Computed values

Task: estimate the DFT (r2SCAN) result for an O atom (bonded to 3 In at 2.06 to 2.13 Å) in a-InGaZnO (In:Ga:Zn = 3:2:1) (defect-free, quenched sample 6) (remark: such values missed their lab check; a learned potential made the glass).
Answer: quadrupole coupling C_Q of ¹⁷O 5.51 MHz and field-gradient asymmetry η 0.20

Task: estimate the DFT (r2SCAN) result for an O atom (bonded to 3 In at 2.03 to 2.22 Å) in amorphous In-Ga-Zn oxide (In:Ga:Zn = 1:4:1) (defect-free, quenched sample 4) (remark: such values missed their lab check; a learned potential made the glass).
Answer: quadrupole coupling C_Q of ¹⁷O 3.83 MHz and field-gradient asymmetry η 0.88

Task: estimate the HSE06 on r2SCAN geometries result for an O atom (bonded to 3 Ga; 3.39 Å from the defect) at interstitial H (charge +1; as a hydroxyl; nearest metals Ga at 2.4 Å, Ga at 2.5 Å, Ga at 2.6 Å, Ga at 2.8 Å and Ga at 3.1 Å) in a-InGaO (In:Ga = 1:5) (remark: such values missed their lab check; a learned potential made the glass; includes a lasting rearrangement of the glass).
Answer: quadrupole coupling C_Q of ¹⁷O 5.02 MHz

Task: estimate the HSE06 on r2SCAN geometries result for an O atom (bonded to 3 In at 2.10 to 2.19 Å) in a-InGaO (In:Ga = 2:1) (defect-free, quenched sample 4) (remark: such values missed their lab check; a learned potential made the glass).
Answer: quadrupole coupling C_Q of ¹⁷O 4.96 MHz

Q: What does LAK on r2SCAN geometries give for an O atom (bonded to 3 Ga; 2.77 Å from the defect) (the lower in coupling of 2 such) at an O vacancy holding one H (charge +1; as H on metal; the missing O was bonded to 2 Ga and 1 Zn; nearest metals Ga at 2.0 Å, Ga at 2.0 Å, Zn at 2.6 Å, Ga at 3.1 Å and Ga at 3.3 Å) in a-GaZnO (Ga:Zn = 5:1) (remark: such values missed their lab check; a learned potential made the glass)?
A: The quadrupole coupling C_Q of ¹⁷O is 5.13 MHz.

Q: What does DFT (r2SCAN) give for an O atom (bonded to 2 Ga and 1 Zn; 3.09 Å from the defect) at an O vacancy (charge 0; the missing O was bonded to 3 Ga; nearest metals Ga at 1.5 Å, Ga at 1.9 Å, Ga at 2.1 Å, Zn at 3.2 Å and Zn at 3.6 Å) in amorphous Ga-Zn oxide (Ga:Zn = 1:1) (remark: such values missed their lab check; a learned potential made the glass; includes a lasting rearrangement of the glass)?
A: The quadrupole coupling C_Q of ¹⁷O is 5.68 MHz and the field-gradient asymmetry η is 0.81.